DFT results

Q: What does r²SCAN+D4 give for rhombohedral HgGa2Se2 in R-3m, No. 166?
A: The static dielectric constant is 8.9.

Task: estimate the r2SCAN result for monoclinic Ba(O2)3 in C2/c, No. 15.
Answer: volume 16.3 Å³ per atom

Q: What does r²SCAN+rVV10 give for hemimorphite (Zn4Si2O7(OH)2·H2O)?
A: The calculated least direct gap is 3.96 eV.

Task: estimate the AMSET without the carriers' screening of phonons (r²SCAN's bands fitted to HSE06's, with spin-orbit coupling) result for tetragonal ZnBeTe2 in I-42d, No. 122 (temperature: 600, bands: hse06, carriers: electrons, doping: 19).
Answer: Seebeck coefficient with 10¹⁹ electrons per cm³ at 600 K by AMSET -374 μV/K, peak power factor with electrons at 600 K by AMSET 40.2 μW/(cm K²), peak power factor with electrons at 600 K by AMSET along the best axis 42.9 μW/(cm K²), ratio of the best axis's peak power factor with electrons at 600 K by AMSET to the worst axis's at that doping 1.2 and peak figure of merit with electrons at 600 K for an assumed lattice 0.70

Q: What does r2SCAN give for the (631) surface plane of tetragonal Nb8Os in I4/mmm, No. 139?
A: The work function is 3.75 eV.

Task: estimate the r2SCAN result for FeCoAs in P-62m (remark: the magnetic order is undecided).
Answer: largest atomic moment 2.81 μB, magnetisation 0.00 T, size of the spin polarisation at Fermi level 0.00 % and lead of parallel spins over the best other order -5 meV per magnetic atom

Task: estimate the Boltzmann equation in the hybrid HSE06 result for Ba2Cu2CoO2S2 in I4/mmm.
Answer: share of the lattice thermal conductivity that is tunnelling between modes at 300 K by the Boltzmann equation in HSE06 10.94 % and mean width of the phonons, as a share of their frequency, at 300 K by the Boltzmann equation in HSE06 7.84 %

Q: What does PBEsol give for tetragonal FeNi7 in P4/mmm, No. 123?
A: The phonon-limited resistivity at 300 K along the best direction is 2.02 μΩ cm, the mean spin polarisation of a current that phonons alone scatter is 90 %, the size of the mean spin polarisation of a current that phonons alone scatter is 90 % and the largest spin polarisation along any direction of a current that phonons alone scatter is 92 %.

Q: What does r2SCAN give for cubic Sc2PdAl in Fm-3m, No. 225?
A: The magnetic moment is 0.00 μB per atom.

Q: What does r²SCAN, with independent particles give for Sc5Tc in C2/m?
A: The film's extinction coefficient k at 193 nm is 1.58, the film's refractive index n at 193 nm is 0.97 and the thickness for an optical density of 3 at 193 nm is 72 nm.

Q: What does r2SCAN give for triclinic Bi2MnScO6 in P-1, No. 2?
A: The volume is 12.6 Å³ per atom.

Task: estimate the PBEsol result for monoclinic Sc4Se3S2 in C2/m, No. 12.
Answer: density 4.30 g/cm³, energy above competing phases 41 meV/atom and states at Fermi level 0.41 per eV per atom